According to strained cells' levels (r2SCAN, without spin-orbit coupling), magnesium telluride (MgTe9) (C2) (temperature: 600, bands: hse06, carriers: holes, doping: 19) has a valence-band deformation potential of 2.0 eV.
According to strained cells' levels (r2SCAN, without spin-orbit coupling), Pb3Ge10Te10S3 (R3) (temperature: 300, bands: hse06, carriers: holes, doping: 19) has a valence-band deformation potential of 3.1 eV.
According to strained cells' levels (r2SCAN, without spin-orbit coupling), potassium titanium tantalum oxide (KTiTaO5) (Pnma) (temperature: 300, bands: hse06, carriers: holes, doping: 19) has a valence-band deformation potential of 1.6 eV.
According to strained cells' levels (r2SCAN, without spin-orbit coupling), HgIn2Te4 (P-42m) (temperature: 600, bands: hse06, carriers: holes, doping: 19) has a valence-band deformation potential of 1.5 eV.
At the strained cells' levels (r2SCAN, without spin-orbit coupling) level, Te2Se (P2/c) (temperature: 300, bands: hse06, carriers: holes, doping: 19) shows a valence-band deformation potential of 1.0 eV.
According to strained cells' levels (r2SCAN, without spin-orbit coupling), intermetallic Na2MgSn (P6_3/mmc) (temperature: 600, bands: hse06, carriers: holes, doping: 19) has a valence-band deformation potential of 1.8 eV.
According to strained cells' levels (r2SCAN, without spin-orbit coupling), intermetallic ZrAuGa (F-43m) (temperature: 900, bands: hse06, carriers: holes, doping: 19) has a valence-band deformation potential of 1.6 eV.
According to strained cells' levels (r2SCAN, without spin-orbit coupling), ScGeSbTe4 (Pnma) (temperature: 900, bands: hse06, carriers: holes, doping: 19) has a valence-band deformation potential of 3.8 eV.